First-principles data

Task: estimate the LDA (VWN) result for AuNi₇ (#225).
Answer: electronic DOS in a window of about ±0.2 eV centered on the Fermi energy 1.768 states/eV per atom, spin polarisation of the electronic states near the Fermi level -80.20 % and maximum local spin moment 0.682 μB

Task: estimate the WC result for TaAuCuZn (#216).
Answer: electronic DOS in a window of about ±0.2 eV centered on the Fermi energy 0.456 states/eV per atom and avg. Fermi velocity vF 4.603 10⁵ m/s

Task: estimate the r2SCAN+D3(BJ)-ATM result for MoPdGeSi (Pmn21).
Answer: electronic DOS in a window of about ±0.2 eV centered on the Fermi energy 0.642 states/eV per atom

Q: What does r²SCAN give for YSc₂Au₃ (#123)?
A: The electronic DOS in a window of about ±0.2 eV centered on the Fermi energy is 0.606 states/eV per atom, the Drude plasma energy ħω_p averaged over directions is 5.063 eV, the free-carrier plasma energy in the ab plane is 5.637 eV, the Drude ħω_p (c-axis component) is 3.656 eV, the orientation-averaged ρλ product is 11.88 10⁻¹⁶ Ω m² and the ρλ figure of merit for basal-plane transport is 9.687 10⁻¹⁶ Ω m².

Q: What does TASK give for Mn₂As (#129)?
A: The electronic DOS in a window of about ±0.2 eV centered on the Fermi energy is 0.588 states/eV per atom, the spin polarisation of the electronic states near the Fermi level is -40.65 % and the maximum local spin moment is 4.199 μB.
Experiment gives it an ordered moment of 3.5 μB (tetragonal, for Mn, 290 K, Mn II site).

Task: estimate the AM05 result for Ni₈Sn (#139).
Answer: electronic DOS in a window of about ±0.2 eV centered on the Fermi energy 1.489 states/eV per atom, spin polarisation of the electronic states near the Fermi level -55.14 % and maximum local spin moment 0.376 μB

Task: estimate the r²SCAN result for WRu₃N₄ (#35).
Answer: electronic DOS in a window of about ±0.2 eV centered on the Fermi energy 0.489 states/eV per atom

Q: What does M11-L give for TiRuSi (#189) (on the lattice of TiCoSi)?
A: The electronic DOS in a window of about ±0.2 eV centered on the Fermi energy is 0.480 states/eV per atom.